Computed values

Task: estimate the r2SCAN ΔSCF result for a Hf atom (bonded to 5 O at 1.99 to 2.22 Å, 1 H at 2.31 Å and 1 Pt at 3.00 Å; bonded to the added H; 3.0 Å into the monoclinic HfO2(010) from the electrode's outer plane) at H on O's site (1.7 Å into the monoclinic HfO2(010) from the electrode's outer plane) in a stack of monoclinic HfO2(010) between Pt(111) electrodes (remark: atoms' shifts narrowly missed their lab check; one small model of the interface; the oxide's binding energies are probably too high).
Answer: Hf 4f XPS binding energy difference (solid vs. Fermi level minus gas-phase HfF4 vs. vacuum level) -8.97 eV

Q: What does r2SCAN ΔSCF give for a Hf atom (bonded to 5 O at 2.05 to 2.27 Å and 1 H at 2.22 Å; bonded to the added H; 2.0 Å into the orthorhombic Hf0.5Zr0.5O2 from the electrode's outer plane that the polarization points towards) at interstitial H (1.4 Å outside the electrode's outer plane that the polarization points towards) in a stack of W(001)/o-Hf0.5Zr0.5O2/W(001) capacitor (remark: atoms' shifts narrowly missed their lab check; one small model of the interface; a final state screened by an electron from the metal, up to 1 eV under the poorly screened one; the oxide's binding energies are probably too high)?
A: The Hf 4f XPS binding energy difference (solid vs. Fermi level minus gas-phase HfF4 vs. vacuum level) is -9.45 eV.

Q: What does PBEsol ΔSCF on HSE06 geometries give for the mean line of the regular Hf atoms inside the amorphous HfO2 in a stack of HfO2/SiO2 gate stack on Si0.75Ge0.25(001) biaxially strained to Si (remark: one small model of the interface; the alloy is an ordered stand-in)?
A: The Hf 4f core-level shift vs. HfF4 gas (solid BE from the Si0.75Ge0.25 VBM, gas BE from the vacuum level) is -7.68 eV.